Computed values

crystal  symmetry  functional  result
Al2GeLa2S8  Cmc2_1  r²SCAN  nearest-neighbour Ge–S distance 2.19 Å; nearest-neighbour Al–S distance 2.21 Å; nearest-neighbour La–S distance 2.94 Å
O6RhScSr3  R-3c  r²SCAN  mean Bader charge on strontium atoms 1.58 e; mean Bader charge on scandium atoms 2.00 e; mean Bader charge on rhodium atoms 1.20 e; mean Bader charge on oxygen atoms -1.32 e
HgSe  Pmmn  r2SCAN+rVV10  imaginary dielectric function ε2 (interband only) at 3 eV 9.7; imaginary dielectric function ε2 (interband only) at 5 eV 5.8
In2Pd3Zn  P4/mmm  r²SCAN  mean atomic volume 16.3 Å3/atom
PtTaZr2  P4/mmm  r²SCAN  imaginary dielectric function ε2 (interband only) at 0.5 eV 53; imaginary dielectric function ε2 (interband only) at 0.75 eV 54; imaginary dielectric function ε2 (interband only) at 1 eV 44; imaginary dielectric function ε2 (interband only) at 1.25 eV 35; imaginary dielectric function ε2 (interband only) at 1.5 eV 29; imaginary dielectric function ε2 (interband only) at 2 eV 23
Ba2NaNi3O6  C2/m  r2SCAN+U  VB effective density of states at 300 K 6.9e+20 per cm³; energy offset ΔE to the next same-spin valence band 0.01 eV; splitting between the highest spin-up and highest spin-down valence states 0.17 eV
CsHgRuBr6  C2  HSE06  size of the largest magnetic moment inside any ruthenium atomic sphere 0.79 Bohr magnetons
Ta5W3  P4/mmm  r²SCAN  DOS(EF) (with SOC) 0.87 per eV per atom; atomisation energy per atom including spin-orbit effects 7.63 eV atom⁻¹
Li4P2S6  P-3m1  r²SCAN  E_f -1.02 eV atom⁻¹
Ag3Ba2Ga4Mg  P-4m2  r²SCAN  spectral width of the hyperbolic regime 0.00 eV; average imaginary part of the interband relative permittivity (800–2500 nm) 35
CdPt6Zr  P4/mmm  r²SCAN  ħω_p 4.49 eV; root-mean-square Fermi velocity 4.04 ×10⁵ m/s; product of resistivity and mean free path 11.3 ×10⁻¹⁶ Ω m²; plasma frequency along the direction where it is lowest 4.03 eV; largest principal value of ωp 4.70 eV; product of resistivity and electron mean free path along the most favourable axis 10.6 ×10⁻¹⁶ Ω m²
BaPaS3  Pnma  r2SCAN+rVV10  energy above hull (E_hull) 12 meV/atom; cohesive energy 5.84 eV atom⁻¹; crystal density 5.38 g/cm3; formation energy E_f calculated with spin–orbit coupling (SOC) -2.174 eV atom⁻¹
GaSnBiTe  R3m  r2SCAN+rVV10  E_f -0.13 eV atom⁻¹
Tb-AV-22 (H2K3O10Si3Tb)  -  r²SCAN  density of states effective mass for electrons 0.49 m₀; effective density of states for electrons at T = 300 K 8.5e+18 per cm³; CB1–CB2 separation 0.78 eV; effective mass (holes) 12 m₀; mdh* 15 m₀; VB effective density of states at 300 K 1.5e+21 per cm³
Cs3Hg2PdF9  P-3m1  r²SCAN  Weiss temperature -164 K
C10H4Br2O3  P2_1/c  r2SCAN+rVV10  theoretical energy gap 2.63 eV